r2SCAN-D4/SMD//B3LYP-D4 with no outer waters predicts that the aqueous conversion of [Ga(C4H4O5)(H2O)3]⁺ (octahedral, singlet, ligand bound by 1 alcohol OH and 2 carboxyl O, protonated at coordinated alcohol O) to [Ga(C4H4O5)(H2O)4]⁺ (octahedral, singlet, ligand bound by 1 alcohol O and 1 carboxyl O, protonated at carboxyl O) (balanced by liquid water; ligand, in any protonation state: L-malate) (remark: not checked against measurements) has a Gibbs energy change under standard-state conditions at 25 °C of 0.2 kJ/mol.

DD-PBE0 predicts that O-site vacancy in an amorphous InGaZnO4 model cooled at 270 K/ps (sample mean) (remark: a learned potential made the glass; not checked against measurements) has a long-range diffusion barrier relative to the most stable site, q = +2 of 1.49 eV.

PBEsol on rescaled r2SCAN geometries predicts that a freestanding 0.78 nm (001) film of moly disilicide (I4/mmm, tetragonal) (6 atomic layers thick, terminated on each side by Si 1.29 Å above the next Mo plane before relaxation, ordered top-side H adsorption at 9.7×10¹⁴ atoms/cm², [010] transport at 300 K) (remark: not checked against measurements; for the clean film: very sensitive to the Fermi level) has a ballistic conductance relative to the clean film along the same crystal direction of 1.79.

RPBE//rev-vdW-DF2 predicts that the reaction MoH2Cp2* + O* → MoH2(cyclo[CCHCHCHCH])(Cp)* + OH* on Mo(110) precovered with 11.4 O per nm² (surface cell area 1.75 nm²) (remark: the layer rearranges into a lower form than its reference; the layer has a lower arrangement that the search missed; the layer rearranges into a higher form than its reference, and a lower one may exist) has an activation energy Ea (reference: reactants adsorbed separately) of 1.35 eV.

transition-state theory on RPBE//r2SCAN+rVV10 predicts that the etch step (*N)Si(OH)3 + H2O(g) → *NH + Si(OH)4(g) (H2O breaking the last Si-N back bond; once the site has reacted with 2 H2O) on β-Si3N4(0001) surface with 6.0 NH2 and 6.0 NH groups per nm² (1.50 nm² surface cell) (remark: r2SCAN+rVV10 missed its lab check on barriers) has a log10 of the pseudo-first-order rate constant in s⁻¹ per free site, from the gas at 1 Torr and 25 °C of -26.2, a log10 of the pseudo-first-order rate constant in s⁻¹ per free site, from the gas at 1 Torr and 250 °C of -14.2 and a log10 of the pseudo-first-order rate constant in s⁻¹ per free site, from the gas at 1 Torr and 600 °C of -7.6.

PBE0-D3(BJ)//ωB97X-D3(BJ) gives the gas-phase ion-pair formation e⁻ + Ta(NEt)Cl3 → TaCl3⁻ + NEt⁺ (rearranged) + e⁻ (remark: not checked against measurements; a ground state's spin is unsure) a 0 K thermochemical limit for the reaction of 11.54 eV.

HSE06 on r2SCAN geometries predicts that an In atom (bonded to 5 O at 2.07 to 2.24 Å) in amorphous oxide of In and Ga in the atomic ratio 3:1 (pristine, quenched model 2) (remark: such values missed their lab check, which had only other elements; a learned potential made the glass) has a ¹¹⁵In C_Q of 222 MHz.

rev-vdW-DF2 predicts that adsorbed AlH3Cl on the Al-terminated γ-TiAl(110) surface (remark: a bond is so stretched that an adsorbate may be little more than its pieces) has a nearest surface Ti distance from adsorbate Al of 2.76 Å, a nearest-neighbor distance from adsorbate Al to surface Al of 2.77 Å, a nearest surface Ti distance from adsorbate H of 1.85 Å, a nearest surface Al distance from adsorbate H of 1.76 Å, an Al-Cl bond length of the adsorbed species of 2.14 Å and an Al-H bond length of the adsorbed species of 1.78 Å.

PBEsol (partly with r2SCAN force constants) + T-matrix and Boltzmann transport predicts that Ge incorporated on the Al sublattice (Ge_Al) in w-aluminium nitride (q = -1, defect density 1×10²⁰ cm⁻³, without phonon-carrier scattering, orientational average) (remark: the same calculation in r2SCAN missed its lab check on dopants that give free carriers; the defect's scattering is probably a little low) has a thermal conductivity (lattice part, 200 K) of 122 W/m·K, a thermal conductivity (lattice part, 400 K) of 79.7 W/m·K and a thermal conductivity (lattice part, 600 K) of 60.7 W/m·K.

r2SCAN gives tetragonal (P42/nmc) ZrO2 with Gd on 6.25% of the cation sites and compensating vacancies on 1.56% of the O sites (clamped to the polar phase's (111) plane at +3% biaxial strain, in its own lowest orientation, one quasi-random Zr30Gd2O63 cell) (remark: the same calculation in r2SCAN+rVV10 missed its lab check; the tetragonal cell is distorted, and is tetragonal only on average) a direction-averaged clamped-strain static permittivity of 52.5, a zero-frequency out-of-plane permittivity, strain-clamped, with the fourfold axis roughly 55° from the film normal of 27.6, a smallest eigenvalue of the static εr tensor at zero strain change of 20.7, an ε2^S (static, ε1^S ≤ ε2^S ≤ ε3^S, principal values) of 38.9 and a highest principal static k value at fixed strain of 97.8.

optB88-vdW//rev-vdW-DF2 predicts that the reaction Ru(CH2CHCH2)2(cod)* → Ru(CH2CHCH2)(cod)* + CH2CHCH2* on Ru(0001) (cod: 1,5-cyclooctadiene) (remark: the same calculation in rev-vdW-DF2 missed its lab check; it probably has a faster way to split; only an estimate, as no saddle converged) has a forward activation barrier from the adsorbed reactant of 0.44 eV and a transition-state energy referenced to the vapor-phase reactant of -1.02 eV.

r2SCAN predicts that an O atom (bonded to 1 Ga and 3 Zn; 2.98 Å from the defect) at an O vacancy holding one H (charge -1; as H on metal; the missing O was bonded to 4 Zn; nearest metals Zn at 1.4 Å, Zn at 1.6 Å, Zn at 1.8 Å, Zn at 2.2 Å and Zn at 3.6 Å) in amorphous oxide of Ga and Zn in the atomic ratio 1:5 (remark: not checked against measurements; a learned potential made the glass; metals trap two of the electrons, and in HSE06 such forms are almost never as stable as charge +1; without the cell's charged background, about 0.2 eV higher per unit of positive charge; with the core hole its sign may differ) has an O 1s BE shift (initial state only) vs. mean O BE of the defect-free film of 0.45 eV and an O 1s binding energy shift in the initial-state approximation, relative to the same atom without the defect of -0.20 eV.

r2SCAN+rVV10 gives the etch step (*O)SiF3 + H2(g) → *OH + SiHF3(g) (H2 breaking the last Si-O back bond; once the site has reacted with 2 HF) on (101) surface of α-cristobalite SiO2 with a single-silanol density of 4.9 nm⁻² (1.63 nm² surface cell) (remark: charges from the smooth valence density) a QTAIM charge of the reacting Si atom in the transition state of 3.25 e and a QTAIM charge of the reacting O atom in the transition state of -1.51 e.

HSE06+rVV10 on r2SCAN+rVV10 geometries predicts that one Bi atom on free-standing monolayer 1T-SnS2 with one S vacancy in the upper face (where it lands from above, in a periodic sheet of 47 atoms) has a HOMO energy relative to the vacuum level on the atom's side of -6.23 eV and an E_LUMO − E_vac (atom side) of -5.22 eV.

LDA on r2SCAN+rVV10 geometries predicts that a T-phase (P42/nmc) HfO2 (110) film with 8 layers of metal ions and vacuum on both sides (indices referred to a 3.6 × 3.6 × 5.2 Å cell, in-plane lattice parameters optimized, as-cut areas used, clean surfaces) (remark: not checked against measurements) has an E_surf (mean of both faces) of 1.96 J/m2, an energy difference E − Em (m: bulk monoclinic P21/c phase) of 512.5 meV per cation, an energy of the parent bulk crystal relative to the bulk monoclinic (P21/c) phase of 114.6 meV per cation and an abs(E_vac(top face) − E_vac(bottom face)) of 0.01 eV.

r2SCAN + transition-state theory with r2SCAN vibrations gives Lu_Al–V_Al defect complex in Al-Lu compound Al2Lu (Fd-3m, cubic) (remark: this method missed its lab check on diffusion in compounds) a log10 of the defect diffusion coefficient in cm²/s at 300 °C of -14.1.

HISS + transition-state theory with r2SCAN prefactors predicts that oxygen vacancy in amorphous mixed Ga–Zn oxide, metal ratio Ga:Zn = 1:1 (number of atoms: 162, sample index: 1) (remark: a learned potential made the glass; not checked against measurements; the highest saddle's energy is only estimated) has a log10 of the defect diffusion coefficient in cm²/s for charge state +2 at 100 °C of -28.7, a log10 of the defect diffusion coefficient in cm²/s for charge state +2 at 200 °C of -23.0, a log10 of the defect diffusion coefficient in cm²/s for charge state +2 at 300 °C of -19.3 and a log10 of the defect diffusion coefficient in cm²/s for charge state +2 at 400 °C of -16.7.

rev-vdW-DF2 predicts that CH3C-covered Cu(111) (surface cell area 0.9 nm²) has a work function at a coverage of 1.1 per nm² of 4.63 eV, an average net Bader charge on each adsorbate at 1.1 nm^-2 of -0.40 e, a work function at a coverage of 2.2 per nm² of 4.34 eV, an average net Bader charge on each adsorbate at 2.2 nm^-2 of -0.42 e, a work function at a coverage of 3.3 per nm² of 4.11 eV and an average net Bader charge on each adsorbate at 3.3 nm^-2 of -0.44 e.

r2SCAN gives an extra H atom in amorphous MoN (in one cell, at the highest saddle of the easiest endless path, with nearby atoms N 1.63, Mo 1.76, Mo 1.95, Mo 2.18 Å away, without zero-point energy) (remark: not checked against measurements; for H in metallic glasses such barriers are mostly above the measured ones; a learned potential made the glass) a permeability activation energy EΦ per atom referenced to H2(g) of 1.10 eV and an Ea,diff of 1.44 eV.

HSE06 (relaxed in HSE06) gives substitutional N on the O site in amorphous In-Ga-O (In:Ga = 1:1) (at an O site with original bond lengths of 1.84 and 1.85 Å (Ga–O) and 2.18 Å (In–O)) (remark: a learned potential made the glass; not checked against measurements, and a related check on crystals missed; one site in one model) a (0/+) donor level below the conduction band of 1.58 eV, a (-/0) acceptor level below the conduction band of 1.11 eV, a (-/+) transition level above the valence band of 1.30 eV, a (0/+) donor level above the valence band of 1.06 eV and a (-/0) acceptor level above the valence band of 1.54 eV.

HSE06 (relaxed in HSE06) gives substitutional hydrogen on an oxygen site, H_O, in amorphous indium gallium zinc oxide (In:Ga:Zn = 2:1:2) (averaged across sites, EF at the CBM, relative to half the O2 and half the H2 energies) (remark: a learned potential made the glass; not checked against measurements; some of its traps are shallow in r2SCAN, and may ionise in a larger cell) a defect formation energy, q = -1 of 4.54 eV.

HSE06 on r2SCAN geometries predicts that 4H-SiC:Bi (P63mc, 1.56% of Si sites, [Bi] = 7.6×10²⁰ cm⁻³) (periodic neutral impurity centers of 3m symmetry, pseudo-cubic site with a first shell of 4 C, pristine r2SCAN lattice vectors, non-SOC calculation) (remark: not checked against measurements; another form is close in energy, and other methods may prefer it) has a fraction of the conduction band edge state on bismuth of 2.4 % and an exchange splitting of the conduction band minimum (minority minus majority spin) of 0.011 eV.

r2SCAN predicts that wurtzite GaN co-doped with Ca (16.7% of cation sites) and Nb (8.33% of cation sites) (0 GPa, Ga36Ca8Nb4N48 quasirandom supercell, single configuration) (remark: not checked against measurements) has a static k value perpendicular to the c-axis at fixed strain of 11.46 and a static relative permittivity εr along c at constant strain of 13.03.

LAK ΔSCF on r2SCAN geometries predicts that an In atom (with a share of the trapped electrons; neighbours O at 2.18, 2.18, 2.18 and 2.21 Å; nearest metal In at 2.82 Å; 1.88 Å from the defect) at an O vacancy holding one H (charge -1; as H on metal; the missing O was bonded to 2 In and 1 Ga; nearest metals In at 1.4 Å, In at 1.9 Å, Ga at 2.2 Å, In at 3.4 Å and In at 3.4 Å) in amorphous In-Ga oxide (In:Ga = 2:1) (remark: not checked against measurements; a learned potential made the glass; metals trap two of the electrons, and in HSE06 such forms are almost never as stable as charge +1; without the cell's charged background, about 0.2 eV higher per unit of positive charge) has a ΔEB(In 3d) with respect to the pristine-film In average of -0.26 eV.

ωB97M-V/SMD//B3LYP-D4 predicts that the first intermediate in the aqueous cleavage of the Ge-Ge bond of Ge(OH)2-Ge on an edge of a ten-atom cage cut from germanium and capped with H, as on a (100) face (a cluster model of germanium) by HF (3 further explicit waters, etchant at 1 mol/L, associative path; at this point: adduct) has a Wiberg bond order (WBO) of the germanium–germanium bond to the leaving group of 0.91, a q_IAO(central Ge) of 0.96 e, a leaving Ge atom charge (IAO) of 0.01 e and a Wiberg bond index of the newly formed Ge–F bond of 0.33.

RPBE//rev-vdW-DF2 gives HI + O → OH + I (all species adsorbed on Ni-terminated δ-Ni2Si(100), indexed with b < a < c) (remark: not checked against measurements) a reaction energy with each species adsorbed separately of -1.49 eV.

DD-PBE0 on HSE06 geometries predicts that Cr incorporated on the Ga sublattice (Cr_Ga) in monoclinic gallia (charge +1, spin 1, on the Ga site with 6 O at a mean 2.00 Å, about Cs symmetry, nucleus: Ga with 6 O at 1.93 to 2.12 Å, 3.14 Å from the atom with the most spin, mean of 2 alike) (remark: the isotropic part lacks core polarization) has an isotropic hf interaction constant a of ⁶⁹Ga of 12.8 MHz and a ⁶⁹Ga anisotropic hyperfine parameter b (A∥ = a + 2b) of 0.93 MHz.

optB88-vdW//rev-vdW-DF2 predicts that an adlayer of atomic Si on Si/Ti-terminated C54-TiSi2(131) (axes a < b < c) (1.11 nm² cell) (remark: not checked against measurements; the surface itself rearranges; at best metastable in rev-vdW-DF2) has an average formation energy per adsorbate with respect to SiH4 and H2 gases, 18.1 adsorbates/nm² of 0.07 eV.

r2SCAN+rVV10 gives an M-phase (P21/c) Hf0.5Zr0.5O2 (011) film with 8 layers of metal ions and vacuum on both sides (layer-by-layer Hf/Zr alternation, 1 O per surface exchanged for F (2 F per O) in a 38 Å² cell) (remark: not checked against measurements) an ECoN in cation layer 1 (numbered from the side with the higher vacuum level) of 5.7, an ECoN in cation layer 2 (numbered from the side with the higher vacuum level) of 6.7, an ECoN in cation layer 3 (numbered from the side with the higher vacuum level) of 6.8, an ECoN in cation layer 4 (numbered from the side with the higher vacuum level) of 6.7, an ECoN in cation layer 5 (numbered from the side with the higher vacuum level) of 6.7 and an ECoN in cation layer 6 (numbered from the side with the higher vacuum level) of 6.8.

PBEsol gives wurtzite AlN co-doped with Mg (8.33% of cation sites) and Ti (8.33% of cation sites) ((0001) film, -2% epitaxial strain, one Al40Mg4Ti4N48 SQS supercell, single-domain state) (remark: not checked against measurements) a stress-form piezoelectric constant (e33) of 1.45 C/m2, a stress-form piezoelectric constant (e31) of -0.74 C/m2, a stress-form piezoelectric constant (e15) of -0.43 C/m2 and a clamped-film piezoelectric coefficient e31,f of -1.24 C/m2.

r2SCAN+rVV10//rev-vdW-DF2 gives the sublimation of Sn2F4 (molecules joined by long bonds, space group C2/c, 4 formula units per primitive cell) (remark: the same calculation in rev-vdW-DF2 missed its lab check on differences between like compounds) a static sublimation energy without vibrational contributions of 196.0 kJ/mol and a subl. enthalpy (298 K) of 192.7 kJ/mol.

PBE0-D3(BJ) predicts that gaseous GaF3(SMe2) has a shortest centre–ligand Ga–F bond length of 1.746 Å, a maximum Ga-F distance between the central atom and its ligands of 1.760 Å, a r(Ga-S) between the central atom and the ligand of 2.390 Å, a partial charge on the central Ga from IAO population analysis of 1.35 e and a central-atom Ga charge from Bader charge analysis of 1.99 e.